Calculated properties

formula, space group, case, theory, remark, ⁹¹Zr dipolar hyperfine term T (A∥ = a_iso + 2T) [MHz]
monoclinic zirconium(IV) oxide, #14, "Si(Zr)–Al(Zr) pair, charge 0, spin 1/2, about C1 symmetry, nucleus: Zr with 7 O at 2.07 to 2.22 Å, 2.22 Å from the atom with the most spin", PBEsol on HSE06 geometries, "a lower, rearranged state exists; the isotropic part lacks core polarization", 0.47
ordered Hf₀.₅Zr₀.₅O₂, #7, "V(Hf)–W(Hf) pair, polar orthorhombic phase, Hf and Zr in alternate (001) planes, charge -1, spin 1/2, about C1 symmetry, nucleus: Zr with 7 O at 2.01 to 2.28 Å, 2.15 Å from the atom with the most spin", r2SCAN on HSE06 geometries, this charge is never the stable one; the isotropic part lacks core polarization; in a test radical the isotropic part was over 25% off the all-electron value, -1.06